First-principles data

hexagonal Ru in P6_3/mmc, chlorine-fluorine complex with each atom occupying its own ruthenium vacancy in an off-centre position, 96-site supercell, 2.42 Å apart, on lattice sites 2.65 Å apart, sharing no host neighbours, Cl beside 4 Ru, F beside 2 Ru by DFT-r2SCAN (remark: this method missed its lab check on indium's pairs in Cu and Ag; may include binding to the vacancies beside the guests) → binding energy (positive for attraction) 1.457 eV
vitreous GeO2, reaction Ge-O + NH3 → Ge-NH2 + H-O of one molecule with one Ge-O bond, mean over 3 typical bonds by rev-vdW-DF2 on r²SCAN+rVV10 geometries (remark: barely checked against measurements; a learned potential made the glass; probably about 0.2 eV too low, to judge by coupled cluster on molecules; at some sites the attacked bond doesn't fully break; a higher saddle may lie on the way; at some sites it includes a lasting rearrangement of the glass; at some sites a higher saddle may lie on the way) → E(TS) − E(free molecule) − E(empty glass) 0.81 eV
precursor complex in the gas-phase ligand metathesis of WHCl4 with AlH3 giving WH2Cl3 and AlH2Cl, doublet by PBE0-D3(BJ)//ωB97X-D3(BJ) (remark: not checked against measurements; strong spin-orbit coupling is left out) → enthalpy minus the summed enthalpies of the isolated reactants, all at 298 K -120.9 kJ mol⁻¹
ordinary Si-O bond near the interface of SiO2 with Si(001), 0.7 Å into the amorphous SiO2 from interface 1, total charge 0, reaction: among the atoms of Si-O + HF, a step that breaks F-H and forms Si-F and O-H by RPBE (remark: one path at one site in one model; a more direct path may be much lower; not checked against measurements) → energy of the transition state relative to the final state 0.45 eV
amorphous Ga-Zn oxide (Ga:Zn = 1:1), Ga atom (bonded to 5 O at 1.82 to 2.28 Å), defect-free, quenched sample 3 by LAK on r²SCAN geometries (remark: such values missed their lab check; a learned potential made the glass) → nuclear quadrupole coupling constant C_Q of ⁷¹Ga -29.6 MHz
gaseous BMe2(OAc), name: (acetato)dimethylborane by G0W0@ωB97X-D3(BJ)//ωB97X-D3(BJ) → electron binding energy of occupied level 1, numbered downward from the highest with degenerate levels taken together 11.0 eV, electron binding energy of occupied level 2, numbered downward from the highest with degenerate levels taken together 11.8 eV, electron binding energy of occupied level 3, numbered downward from the highest with degenerate levels taken together 12.0 eV, electron binding energy of occupied level 4, numbered downward from the highest with degenerate levels taken together 12.3 eV, electron binding energy of occupied level 5, numbered downward from the highest with degenerate levels taken together 13.3 eV, electron binding energy of occupied level 6, numbered downward from the highest with degenerate levels taken together 13.9 eV
elementary step Al(C2H5)F* + * → AlF* + C2H5* on Al-terminated NiAl(100) by r²SCAN+rVV10//rev-vdW-DF2 (remark: this method puts whole depositions too far uphill) → energy of reaction with all species adsorbed separately -0.33 eV
O1 Zn1, Te-for-O substitution, charge +1, spin 1/2, about C1 symmetry by DD-PBE0 on HSE06 geometries → total spin population on the O atoms 0.34 electrons, total spin population on the Te atoms 0.52 electrons, total spin population on the Zn atoms 0.14 electrons
monoclinic ZrO2 in P21/c, Os on Zr's site, charge -1, spin 1/2, about C1 symmetry, nucleus: Zr with 7 O at 2.06 to 2.26 Å, 3.19 Å from the atom with the most spin by PBEsol on HSE06 geometries (remark: hardly checked against measurements for such a metal; the isotropic part lacks core polarization) → ⁹¹Zr dipolar hyperfine term T (A∥ = a_iso + 2T) -0.87 MHz
c-In2O3, Br-for-O substitution, charge +2, spin 1/2, about C1 symmetry by r²SCAN on HSE06 geometries → total spin population on the Br atoms 0.22 electrons, total spin population on the In atoms -0.01 electrons, total spin population on the O atoms 0.79 electrons
As1 Ga1, Ga-site vacancy neighboring a S-for-As substitution, in its lowest form at each charge by DFT-HSE06 (remark: the spin is unsure) → CTL (0/-1) referenced to the valence band edge, cell volume changed hydrostatically by -1.5% 0.261 eV, CTL (0/-1) referenced to the valence band edge, cell volume changed hydrostatically by +1.5% 0.277 eV, charge transition level ε(0/-1) relative to the VBM at +2% biaxial strain in the (001) plane, most favorable defect orientation 0.138 eV, (0/-1) charge transition level above the VBM at -1% strain under uniaxial stress along [110], most favorable defect orientation 0.201 eV, (0/-1) charge transition level above the VBM at +1% strain under uniaxial stress along [110], most favorable defect orientation 0.248 eV
Ge(111) with a full H monolayer, one per outermost Ge, plus 7.2 adsorbed O per nm², reaction 1/2 O2(g) → O(surface), 1.25 nm² cell by RPBE//r²SCAN+rVV10 (remark: r2SCAN+rVV10 missed its lab check on metals) → avg. reaction energy, zero to current coverage -2.30 eV, ΔEr averaged over the coverage interval starting at 2.4 nm⁻² and ending at this coverage -2.29 eV
amorphous-phase InGaZnO4, H atom (neighbours Zn at 1.62 Å (which has 3 O), In at 1.91 Å (4 O); nearest O at 2.45 and 2.58 Å) at an O vacancy with one H 4.0 Å away (charge -1; as H on metal; the missing O was bonded to 1 In, 1 Ga and 1 Zn; the metals nearest to the vacant site are Ga at 1.4 Å, In at 1.7 Å, Zn at 2.2 Å, Zn at 3.3 Å and In at 3.5 Å) by HSE06 on r²SCAN geometries (remark: such values missed their lab check, which had only other elements; a learned potential made the glass; metals trap two of the electrons, and in HSE06 such forms are almost never as stable as charge +1) → electric quadrupole coupling constant C_Q of the ²H nucleus 0.096 MHz, asymmetry parameter η of the electric field gradient tensor 0.03
In-Ga-Zn oxide (amorphous, 3:2:1 metal atomic ratio), In atom (bonded to 6 O at 2.13 to 2.42 Å), defect-free, quenched sample 6 by r²SCAN with semicore states (remark: such values missed their lab check, which had only other elements; a learned potential made the glass) → ¹¹⁵In nuclear quadrupole coupling constant (C_Q) -114 MHz
hydroxylated α-cristobalite SiO2(101) (single silanols, 4.9 OH/nm²), C atom (in C10H28GeO2SbSi2; bonded to 2 H, O and C; one of 2 alike) of the adsorbed product of the step O-Ge(OEt)3* + Sb(SiMe3)3 → O-Ge(OEt)2(Sb(SiMe3)2)* + SiMe3(OEt) (earlier: Ge(OEt)4 binds at O-H and loses OEt as EtOH), coverage 0.61 per nm² by PBEsol ΔSCF on r²SCAN+rVV10 geometries (remark: not checked against measurements; the product may have lower forms; less sure, as electrons probably drifted into a level that the hole pulls down) → core-level C 1s binding-energy shift (relative to C bonded to 2 H, O and C in gaseous Ge(OEt)4) 0.03 eV
single Pt atom inserted into an amorphous SiCN:H network with 39 at.% H, charge 0, mean over cells by DD-PBE0 on r²SCAN geometries (remark: not checked against measurements; the glass is a bond-switching model; a lower path may be missing) → barrier for 10 Å migration out of its deepest site 3.04 eV
β-Ga2O3 in C2/m, Ti on Ga's site next to a vacancy of Ga, charge +1, spin 1/2, on the Ga site with 4 O at a mean 1.84 Å and the Ga site with 4 O at a mean 1.84 Å, about C2 symmetry, nucleus: Ti with 6 O at 1.86 to 2.05 Å, part of the defect, 3.67 Å from the atom with the most spin by PBEsol on HSE06 geometries (remark: transition-metal guests' couplings missed their lab check; the ground state is unsure; may be spin-contaminated) → A_iso(⁴⁷Ti) -2.92 MHz, dipolar hyperfine constant T for ⁴⁷Ti (A∥ = a_iso + 2T) 0.18 MHz
gas-phase reaction of Ir(CH2CHCH2)(CO)2 with CH4 giving the oxidative-addition product IrH(CH2CHCH2)(CH3)(CO)2 by r²SCAN-D4//ωB97X-D3(BJ) (remark: the same calculation in ωB97M-V missed its lab check on transition metals' reaction enthalpies) → ΔH_rxn at 298 K 44.9 kJ mol⁻¹
non-crystalline In-Ga oxide of metal composition In:Ga = 2:1, In atom (bonded to 5 O; 2.49 Å from the defect) at interstitial H (charge +1; as a hydroxyl; nearest metals In at 2.5 Å, In at 2.5 Å, In at 2.8 Å, In at 3.0 Å and In at 3.1 Å) by DFT-r2SCAN (remark: not checked against measurements; a learned potential made the glass; without the cell's charged background, about 0.2 eV higher per unit of positive charge; with the core hole its sign may differ) → initial-state In 1s core-level binding energy shift relative to the In average in the defect-free film -0.08 eV, ΔEB(In 1s, initial state) with respect to the same site in the defect-free cell 0.31 eV
non-crystalline In-Zn oxide of metal composition In:Zn = 2:1, Zn atom (bonded to 5 O at 1.99 to 2.20 Å), defect-free, quenched sample 7 by LAK on r²SCAN geometries (remark: such values missed their lab check; a learned potential made the glass) → QCC C_Q for Zn-67 -21.5 MHz
aqueous species Ag(NO3)(OH)⁻, linear, singlet, ligand bound by 1 O; ligand, in any protonation state: nitrate by ωB97M-V/SMD//B3LYP-D4 with no outer waters → IAO charge on Ag 0.69 e, IAO charge on the NO3 ligand -0.88 e, IAO charge on the hydroxide ligand -0.81 e, most positive H atomic charge (IAO) 0.366 e
previously adsorbate-free (110) face of rutile-structure SnO2 loaded with 1.6 HF per square nanometer, 1.29 nm² cell by HSE06//r²SCAN+rVV10 (remark: sensitive to the slab's thickness) → vacuum level offset between the modified and unmodified surfaces (modified minus unmodified), referenced to the bulk-like region of the slab 0.04 eV
monoclinic HfO2 in P21/c, La on Hf's site next to Zr on Hf's site, charge 0, spin 1/2, about C1 symmetry, nucleus: O with 1 O at 2.09 Å and 4 Hf at 2.19 to 2.46 Å, 2.09 Å from the atom with the most spin by PBEsol on HSE06 geometries → ¹⁷O A_iso -53.4 MHz, anisotropic part b of the ¹⁷O hyperfine interaction (A∥ = a_iso + 2b) -61.4 MHz, quadrupolar coupling constant χ of oxygen-17 -5.63 MHz, atomic spin population (Voronoi partitioning) 0.390 electrons
non-crystalline Ga-Zn oxide of metal composition Ga:Zn = 5:1, O atom (bonded to 2 Ga and 1 Zn; 2.54 Å from the defect) at interstitial H (charge -1; as H on metal; nearest metals Zn at 1.7 Å, Ga at 1.7 Å, Zn at 2.8 Å, Ga at 3.1 Å and Ga at 3.1 Å) by DFT-r2SCAN (remark: not checked against measurements; a learned potential made the glass; usually not the lowest form at this charge; without the cell's charged background, about 0.2 eV higher per unit of positive charge; with the core hole its sign may differ) → initial-state O 1s core-level binding energy shift relative to the O average in the defect-free film -0.02 eV, ΔEB(O 1s, initial state) with respect to the same site in the defect-free cell -0.27 eV
clean beta-phase Si3N4(10-10) substrate after SiH2Cl2 adsorption, coverage 0.76 per nm², intact by ωB97M-V//r²SCAN+rVV10 (remark: not checked against measurements; at best metastable, as a reacted form is lower in r2SCAN+rVV10) → adsorbate binding energy Eb (more negative = stronger binding) -1.12 eV
alpha-Al2O3 in R-3c, Zn on Al's site next to interstitial H, charge -1, spin 1/2, about C3 symmetry, nucleus: Al with 6 O at 1.86 to 1.98 Å, 2.79 Å from the atom with the most spin, mean of 6 alike by PBEsol on HSE06 geometries (remark: this charge is never the stable one; the isotropic part lacks core polarization) → a_iso(²⁷Al) -3.07 MHz, ²⁷Al anisotropic hyperfine constant b (A∥ = a + 2b) 0.60 MHz
θ-TaN(0001), with a full layer of NH in the places of the next N, reaction N-H* + MoO2Cl2 → N-MoO2Cl* + HCl (first ligand exchange), 0.89 nm² cell by RPBE//r²SCAN+rVV10 (remark: r2SCAN+rVV10 missed its lab check on barriers; a higher saddle may lie on the way; a lower path may exist; its electronic state is in doubt) → TS energy vs. separated reactants 1.75 eV
interstitial O atom in the subsurface layers of the Al/Ru-terminated RuAl(110) slab, 1.3 O atoms/nm², most stable site 2.15 to 4.3 Å deep by BEEF-vdW on rescaled rev-vdW-DF2 geometries (remark: the same calculation in rev-vdW-DF2 missed its lab check on pure metals) → ΔE_abs of O vs. gas-phase H2O − H2 (negative = exothermic) 1.60 eV, energy relative to the O adatom 2.24 eV
antipolar Pbca phase of Hf0.5Zr0.5O2 with 6.25% Sn substitution on the cation sublattice, clamped to the polar phase's (111) plane at +2% biaxial strain, in its own lowest orientation, one quasi-random Hf15Zr15Sn2O64 cell by DFT-PBEsol (remark: not checked against measurements) → smallest pseudocubic lattice constant 5.061 Å, intermediate axis length of the pseudocubic unit cell 5.097 Å, largest pseudocubic lattice parameter 5.279 Å
Ga1 N1, Ca-for-Ga substitution neighboring a Be-for-Ga substitution, charge -1, spin 1/2, about C1 symmetry, nucleus: N with 1 Be at 1.79 Å and 3 Ga at 1.94 to 1.95 Å, 2.65 Å from the atom with the most spin by DFT-HSE06 → ¹⁴N HFC principal value Aii (lowest in magnitude) 10.7 MHz, principal component of A(¹⁴N) with the second-largest magnitude 10.7 MHz, ¹⁴N hyperfine A-tensor eigenvalue with the largest absolute value 25.1 MHz, core spin-polarisation contribution to the ¹⁴N Fermi contact term -4.60 MHz
amorphous In-Ga-Zn oxide (In:Ga:Zn = 10:1:1), O atom (neighbours Ga at 1.84 Å (which has 4 O), In at 2.02 Å (6 O), In at 2.10 Å (6 O); 2.98 Å from the defect) at an O vacancy (charge 0; the missing O was bonded to 2 Ga and 1 Zn; nearest metals Ga at 1.5 Å, Ga at 1.7 Å, Zn at 2.1 Å, Ga at 3.2 Å and In at 3.5 Å), 1 eV broadening, energy scale calibrated to ZnO's measured peak by r²SCAN with a full core hole (remark: not checked against measurements; a learned potential made the glass; it may ionize in a larger cell) → oxygen K-edge photoabsorption cross section at peak 1 of 2 1.00 Mb, absolute height of the 2nd of 2 peaks in the oxygen K-edge absorption spectrum 0.90 Mb
gaseous InCl3(NHMe2), name: trichloro(dimethylamine)indium by G0W0@ωB97X-D3(BJ)//ωB97X-D3(BJ) (remark: not checked against measurements) → electron binding energy of occupied level 2, numbered downward from the highest with degenerate levels taken together 11.3 eV, electron binding energy of occupied level 3, numbered downward from the highest with degenerate levels taken together 12.3 eV, electron binding energy of occupied level 4, numbered downward from the highest with degenerate levels taken together 12.4 eV, electron binding energy of occupied level 5, numbered downward from the highest with degenerate levels taken together 14.7 eV, electron binding energy of occupied level 6, numbered downward from the highest with degenerate levels taken together 14.7 eV, electron binding energy of occupied level 7, numbered downward from the highest with degenerate levels taken together 14.8 eV